1. LiLu2RbS4 (R-3m, no. 166): DD-r²SCANH with spin-orbit coupling calculated E_gap 3.7 eV
2. CaCu2Ge2 (I4/mmm): r²SCAN+rVV10 calculated E_gap 0.0 eV
3. C2NaO6Y (R3m, no. 160): HSE06 calculated E_gap 5.6 eV
4. Na2Ag(CN)3 (Cm): HSE06 calculated E_gap 3.8 eV
5. Ba4NaO12Sb3 (Im-3m, no. 229): r²SCAN calculated E_gap 2.6 eV
6. TlAgS (P213): r²SCAN+rVV10 calculated E_gap 1.5 eV
7. BaGa6SrTe8 (R-3m, no. 166): r²SCAN+rVV10 calculated E_gap 1.2 eV
8. AgCu2PS4 (Pmn21, no. 31): HSE06 calculated E_gap 2.4 eV
9. I5La2 (P21/m, no. 11): r²SCAN+rVV10 calculated E_gap 0.3 eV
10. orthorhombic LaO4Ta: HSE06 calculated E_gap 5.0 eV
11. Ac2O6ReV (Fm-3m, no. 225): r²SCAN calculated E_gap 0.5 eV
12. MgF2·5H2O (P-1, no. 2): DD-r²SCANH calculated E_gap 10.9 eV
13. ISbSr2 (R-3m, no. 166): r²SCAN+rVV10 calculated E_gap 1.4 eV
14. CsSnI2Br perovskite (P4/mmm): HSE06 calculated E_gap 0.5 eV; vs experimental value: CsSnI2Br (phase not stated): optical gap = 1.37 eV (Tauc plot)
15. Chevrel phase MgMo6S8: PBE calculated E_gap 0.0 eV; vs experimental value: band gap = 0 eV (Chevrel, a metal, no gap)
16. CeF6NaRb2 (Fm-3m, no. 225): r²SCAN+U calculated E_gap 2.4 eV
17. B6Ni3Y2 (Cmmm, no. 65): PBE calculated E_gap 0.0 eV
18. CsBiF6 (Cmcm): PBE calculated E_gap 3.3 eV
19. O2Rb2 (Immm, no. 71): r²SCAN calculated E_gap 2.3 eV
20. Mo3O8Sn2 (P3m1, no. 156): HSE06 calculated E_gap 1.9 eV
21. tetragonal BaC2: HSE06 calculated E_gap 2.9 eV
22. La2GeI2 (P-3m1): HSE06 calculated E_gap 0.7 eV
23. Cl3GeNa (R3c, no. 161): rev-vdW-DF2 calculated E_gap 2.5 eV
24. BaAc2Si2O8 (R-3m): HSE06 calculated E_gap 5.9 eV